First-principles data

Calculations on the etch step (*Ge)2GeCl2 + H2O(g) → (*Ge)GeCl2(OH) + *GeH (H2O breaking the Ge-Ge back bond; once the site has reacted with 1 Cl2) on germanium (100) surface in the 2×1 reconstruction with one chlorine atom at each end of every dimer (lateral cell size: 1.28 nm²) with HSE06-D3(BJ)//r2SCAN+rVV10 (remark: includes the strain of a crowded layer; its k-points omit Γ, so the gap may be too wide; the saddle covers only a later part of the step) yield a calculated energy gap Eg of the thin slab with its surface states at the transition state of 1.71 eV.
With HSE06-D3(BJ)//r2SCAN+rVV10, we obtain for the etch step (*C)Si(OH)3 + H2O(g) → *CH + Si(OH)4(g) (H2O breaking the last Si-C back bond; once the site has reacted with 2 H2O) on (0001)-oriented 4H-SiC in which every outermost silicon atom carries one hydrogen atom (lateral cell size: 0.98 nm²) (remark: on the hexagonally stacked one of this polytype's two terraces) a calculated gap between the highest occupied and lowest unoccupied levels of the thin slab before reaction, including surface states of 3.42 eV, a highest occupied level of the slab relative to the vacuum level before reaction of -6.05 eV, a lowest unoccupied level of the slab relative to the vacuum level before reaction of -2.63 eV and a calculated energy gap Eg of the thin slab with its surface states at the transition state of 3.29 eV.